| Crystal | System | Theory | Remark | Electron work function [eV] |
|---|---|---|---|---|
| MnSeTe | 2D sheet, bilayer, parallel stacking, Se over Te | r²SCAN+rVV10 | doubtful | 4.81 |
| Mn₂SSe₂ | 2D sheet, bilayer, one layer rotated by 180°, Se directly above S | LDA | - | 5.25 |
| GeSb₂Se₄ | 2D sheet, parallel bilayer, Se-on-Se stacking | LDA | doubtful: the k-mesh, or the interpolation on it, may be too coarse | 5.72 |
| Ni3GaTe2 | sheet, two layers, turned 180°, Te over Te | rVV10 | - | 4.44 |
| lead tin selenide (PbSnSe₂) | 2D sheet, bilayer, one layer rotated by 180°, Pb directly above Se | r²SCAN+rVV10 | doubtful | 5.40 |
| nickel tin telluride (Ni₂SnTe₂) | 2D sheet, bilayer, one layer rotated by 180°, Te directly above Sn | rev-vdW-DF2 | - | 5.08 |
| ordered GeSe₀.₅Te₀.₅ | 2D sheet, two monolayers stacked with a 180° twist, selenium above deeper-lying germanium | mTASK | doubtful | 2.74 |
| tantalum selenide (TaSe₂) | 2D sheet, parallel bilayer, Se-on-Se stacking | HSEsol | - | 4.82 |
| InGaSSe2 | sheet, two layers, parallel, Se over Se | LDA | doubtful: the k-mesh, or the interpolation on it, may be too coarse | 4.52 |
| Ni₃GeTe₂ | 2D sheet, bilayer, one layer rotated by 180°, Te directly above Ge | MS-B86bl | - | 4.15 |
| cobalt selenide (CoSe) | 2D sheet, untwisted bilayer, Se facing a hollow of the other layer | r²SCAN | - | 4.48 |
| Ni2AsSe2 | sheet, two layers, turned 180°, Se over As | r²SCAN+D3(BJ) | - | 5.36 |
| Co₂AsTe₂ | 2D sheet, parallel bilayer, Te-on-Te stacking | r²SCAN+rVV10 | - | 4.78 |
| InSb2Se | sheet, two layers, parallel, Sb over In | r²SCAN+D3(BJ) | doubtful | 5.36 |
| Ta2CSeTe | sheet | OFR2 | doubtful | 4.95 |
| HfBiTe | sheet | LDA | - | 4.88 |
| InSb₂Te₄ | 2D sheet, double layer, interlayer rotation 180°, Te over a subsurface Te site | rev-vdW-DF2 | - | 4.85 |
| SnAsSe3 | sheet, two layers, parallel, Se over Se | r²SCAN+D3(BJ) | - | 5.16 |
| Ti₂PSe₂ | 2D sheet | rVV10 | - | 5.44 |
| manganese gallium selenide (Mn₂Ga₂Se₅) | 2D sheet, double layer, interlayer rotation 180°, Se over a subsurface Se site | r²SCAN | - | 4.05 |
| SnGeTe2 | sheet, two layers, parallel, Sn over a deeper Te | HSE | doubtful | 5.05 |
| NpO₂F₂ | 2D sheet, bilayer, parallel stacking, O over F | rev-vdW-DF2 | doubtful | 7.30 |
| iron chloride (FeCl₂) | 2D sheet | rev-vdW-DF2 | - | 5.68 |
| tin zinc sulfide (SnZnS₂) | 2D sheet, two monolayers stacked with a 180° twist, sulfur over hollow sites | rVV10 | doubtful | 3.41 |
| ErHCl | 2D sheet | r²SCAN+D3(BJ) | doubtful | 4.03 |
| tin mercury selenide (SnHgSe₂) | 2D sheet, bilayer, parallel stacking, Se over Sn | PBEsol+D3 | doubtful | 4.35 |
| tantalum sulfide (TaS₂) | 2D sheet, bilayer, one layer rotated by 180°, S directly above Ta | r²SCAN | - | 6.10 |
| nickel telluride (NiTe) | 2D sheet, parallel-stacked bilayer with Te directly above non-interfacial Te | r²SCAN | - | 4.74 |
| indium oxide (In₂O) | 2D sheet | r²SCAN+D4 | doubtful | 4.16 |
| zinc tin oxide (ZnSnO₃) | 2D sheet, double layer, interlayer rotation 180°, O over a subsurface O site | LDA | - | 5.60 |
| TaNbCSe2 | sheet, two layers, parallel, Se over Nb | r²SCAN+D3(BJ) | doubtful | 5.14 |